formula & symmetry & functional & magnetization M [μ_B/atom] \\
\hline
orthorhombic BeThN2 & Pna21 & r²SCAN & 0.00 \\
tetragonal K4Nb20WO55 & P4/m & r²SCAN & 0.00 \\